Q: What does r2SCAN+rVV10 on r2SCAN geometries give for the recoil ejection of SiF from the surface of Si0.5Ge0.5(100)-(2×1), with one H on each dimer atom, then modified (H replaced by F: 1.6 per nm²) (kick along the outward normal to the group SiF as a whole, which has 3 Si-Ge bonds to the surface and whose Si lies 1.53 Å below the highest atom, 1.22 nm² cell at 0 K) (remark: not checked against measurements)?
A: The energy to remove a neutral SiF fragment to infinity without any relaxation is 6.03 eV.

Task: estimate the RPBE on r2SCAN geometries result for the recoil ejection of SiH3 from the surface of surface formed when 13.5 H atoms per nm² are added to clean Si(100) with p(2×2) dimer buckling (COM kick to SiH3 along the outward normal, 1 Si-Si bond to slab, group's Si at depth 0.90 Å from topmost atom, A_cell = 1.18 nm², T = 0 K) (remark: the same calculation in r2SCAN missed its lab check on differences between elements' cohesive energies).
Answer: energy to remove a neutral SiH3 fragment to infinity without any relaxation 2.66 eV

Q: What does RPBE on r2SCAN geometries give for the recoil ejection of F from the surface of fluorinated α-Al2O3(0001), with 5.1 terminal F and 5.1 bridging F per nm² (kick along the outward normal to the F atom, which has 1 F-Al bond to the surface and is outermost, 1.37 nm² cell at 0 K) (remark: not checked against measurements)?
A: The rigid dissociation energy for loss of neutral F (no atoms relaxed) is 6.73 eV.

Task: estimate the RPBE on r2SCAN geometries result for the recoil ejection of Cl from the surface of surface obtained by adding 1.2 Cl atoms per nm² to bare W(110) (topmost Cl, bonded to 3 W atoms of the slab, initial velocity along the outward normal, 0.85 nm² supercell, T = 0 K) (remark: the same calculation in r2SCAN missed its lab check on differences between elements' cohesive energies).
Answer: rigid dissociation energy for loss of neutral Cl (no atoms relaxed) 3.73 eV

Task: estimate the HSE06 on r2SCAN geometries result for the recoil ejection of H from the surface of rearranged form of amorphous Si3N4 with NH2 and NH (kick along the outward normal to the H atom, which has 1 H-N bond to the surface and is outermost, 1.16 nm² cell at 0 K) (remark: not checked against measurements; a learned potential made the glass).
Answer: rigid dissociation energy for loss of neutral H (no atoms relaxed) 5.23 eV

Task: estimate the RPBE on r2SCAN geometries result for the recoil ejection of CH3 from the surface of amorphous SiO2 with 4.1 Si-CH3 per nm² (center-of-mass impulse on CH3 along the outward normal, with its C atom 0.82 Å below the highest atom and 1 C-Si bond to the substrate, cell area 1.45 nm², T = 0 K) (remark: not checked against measurements; a learned potential made the glass).
Answer: energy to remove a neutral CH3 fragment to infinity without any relaxation 4.11 eV

Q: What does PBEsol on r2SCAN geometries give for the recoil ejection of Cl from the surface of initially bare monoclinic HfO2(-111), then modified (O replaced by 2 Cl: 0.8 per nm²) (chlorine at a depth of 0.20 Å from the slab's highest atom, attached through 2 Cl–Hf bonds, recoiling perpendicularly outward, 0 K, 1.31 nm² cell) (remark: not checked against measurements)?
A: The rigid dissociation energy for loss of neutral Cl (no atoms relaxed) is 5.81 eV.

Task: estimate the PBEsol on r2SCAN geometries result for the recoil ejection of Cl from the surface of initially bare TiN(100), then modified (N replaced by 3 Cl: 1.4 per nm²) (outermost Cl atom with 1 Cl-Ti bond to the surface, recoil along the outward surface normal, 0.71 nm² cell, 0 K) (remark: not checked against measurements).
Answer: rigid dissociation energy for loss of neutral Cl (no atoms relaxed) 4.29 eV